Computed values

DFT-PBEsol gives a cobalt-for-silicon substitution (Co_Si) in orthorhombic TiSi (Pnma) (remark: it's magnetic in only some functionals) a local magnetic moment of the Co defect atom, positive when parallel to the cell's total moment of 0.00 μB. DFT-PBEsol gives a cobalt-for-silicon substitution (Co_Si) in orthorhombic TiSi2 (Fddd) (with a the shortest axis and c the longest) (remark: it's magnetic in only some functionals) a local magnetic moment of the Co defect atom, positive when parallel to the cell's total moment of 0.00 μB. RPBE gives a cobalt-for-silicon substitution (Co_Si) in cubic Mo3Si (Pm-3n) (remark: it's magnetic in only some functionals) a local magnetic moment of the Co defect atom, positive when parallel to the cell's total moment of 0.73 μB. RPBE gives a cobalt-for-aluminum substitution (Co_Al) in tetragonal Ru2Al3 (I4/mmm) (the 4e Al site) a local magnetic moment of the Co defect atom, positive when parallel to the cell's total moment of 1.68 μB. RPBE predicts that a native cobalt interstitial (Co_i) in cubic CoSi (P2_13) has a local magnetic moment of the Co defect atom, positive when parallel to the cell's total moment of 0.68 μB. DFT-PBEsol predicts that a cobalt-for-rhodium substitution (Co_Rh) in cubic RhAl (Pm-3m) (remark: it's magnetic in only some functionals) has a local magnetic moment of the Co defect atom, positive when parallel to the cell's total moment of 0.00 μB. RPBE predicts that a cobalt-for-rhodium substitution (Co_Rh) in orthorhombic RhSi (Pnma) (remark: it's magnetic in only some functionals) has a local magnetic moment of the Co defect atom, positive when parallel to the cell's total moment of 0.00 μB. DFT-PBEsol gives a cobalt-for-silicon substitution (Co_Si) in tetragonal WSi2 (I4/mmm) a local magnetic moment of the Co defect atom, positive when parallel to the cell's total moment of 1.18 μB. RPBE gives Co on Si's site in TaSi2 (P6222) (remark: it's magnetic in only some functionals) a local magnetic moment of the Co defect atom, positive when parallel to the cell's total moment of 0.76 μB. RPBE gives a cobalt-for-silicon substitution (Co_Si) in orthorhombic Ni2Si (Pnma) a local magnetic moment of the Co defect atom, positive when parallel to the cell's total moment of 1.82 μB. DFT-PBEsol predicts that Co on Zr's site in Al3Zr (I4/mmm) (D023 structure) (remark: it's magnetic in only some functionals) has a local magnetic moment of the Co defect atom, positive when parallel to the cell's total moment of 0.00 μB. RPBE predicts that cobalt at a substitutional site (Co_Rh) in cubic Rh (Fm-3m) has a local magnetic moment of the Co defect atom, positive when parallel to the cell's total moment of 1.89 μB.